When La5Pd5Ag2 (No. 12) is calculated with DFT-r2SCAN, the La 5d partial density of states at the Fermi level per eV per La atom is 0.86, the La 4f partial density of states at the Fermi level per eV per La atom is 0.090, the Pd 4d partial density of states at the Fermi level per eV per Pd atom is 0.11 and the Ag 4d partial density of states at the Fermi level per eV per Ag atom is 0.040.
We ran DFT-r2SCAN on BaAg2GaAl (No. 44) and found that its Ba 5d partial density of states at the Fermi level per eV per Ba atom is 0.44, its Ag 4d partial density of states at the Fermi level per eV per Ag atom is 0.046, its Ga 4s partial density of states at the Fermi level per eV per Ga atom is 0.035, its Ga 4p partial density of states at the Fermi level per eV per Ga atom is 0.47 and its Al 3p partial density of states at the Fermi level per eV per Al atom is 0.38.
When Pd8Au2S (No. 2) is calculated with DFT-r2SCAN, the Pd 4d partial density of states at the Fermi level per eV per Pd atom is 0.45, the Au 5d partial density of states at the Fermi level per eV per Au atom is 0.14 and the S 3p partial density of states at the Fermi level per eV per S atom is 0.49.
When Au5Zn (No. 65) is calculated with DFT-r2SCAN, the Au 5d partial density of states at the Fermi level per eV per Au atom is 0.093 and the Zn 3d partial density of states at the Fermi level per eV per Zn atom is 0.004.